DFT results

[r2SCAN+rVV10] RbGeCl3 (rubidium germanium chloride) (space group P21/m, #11): theoretical density = 2.97 g cm⁻³, energy relative to the most stable decomposition products = -28 meV per atom, cohesive energy of the solid = 3.33 eV atom⁻¹
[r2SCAN] Au3SbS3 (space group R3c, #161): theoretical density = 8.37 g cm⁻³, energy relative to the most stable decomposition products = 3 meV per atom, cohesive energy of the solid = 3.27 eV atom⁻¹
[r2SCAN+U+rVV10] CsCrBr3 (cesium chromium tribromide) (space group C2/c, #15): theoretical density = 4.47 g cm⁻³, energy relative to the most stable decomposition products = -35 meV per atom
[r2SCAN+rVV10] YFeI (space group P-3m1, #164): theoretical density = 5.71 g cm⁻³, cohesive energy of the solid = 4.27 eV atom⁻¹, Fermi-level density of states = 0.35 per eV per atom
[r2SCAN+U] CrMoF7 (space group C2/c): theoretical density = 3.45 g cm⁻³, energy relative to the most stable decomposition products = 42 meV per atom
[r2SCAN+U] LiMn2CrO4 (space group Imma): theoretical density = 4.98 g cm⁻³, energy relative to the most stable decomposition products = 80 meV per atom
[r2SCAN] alpha-potassium alanate: theoretical density = 1.28 g cm⁻³, energy relative to the most stable decomposition products = -40 meV per atom, cohesive energy of the solid = 2.57 eV atom⁻¹ [experimental value: density = 1.24 g/cm³]
[r2SCAN] EuZn2Al2 (space group I4/mmm, #139): theoretical density = 5.76 g cm⁻³, energy relative to the most stable decomposition products = -72 meV per atom, cohesive energy of the solid = 2.86 eV atom⁻¹, Fermi-level density of states = 0.48 per eV per atom
[r2SCAN] GdYbTh2Si8 (space group P6/mmm): theoretical density = 7.22 g cm⁻³, cohesive energy of the solid = 5.19 eV atom⁻¹, Fermi-level density of states = 0.475 per eV per atom
[r2SCAN] LiVIr2 (space group Fm-3m, #225): theoretical density = 14.44 g cm⁻³, cohesive energy of the solid = 5.68 eV atom⁻¹, Fermi-level density of states = 0.10 per eV per atom
[r2SCAN+D4] Ag3BiSe3 (space group R3c): theoretical density = 7.52 g cm⁻³, energy relative to the most stable decomposition products = 40 meV per atom
[r2SCAN] La3Ti2O7 (space group I4/mmm): theoretical density = 6.56 g cm⁻³, energy relative to the most stable decomposition products = 73 meV per atom, cohesive energy of the solid = 6.82 eV atom⁻¹, Fermi-level density of states = 0.32 per eV per atom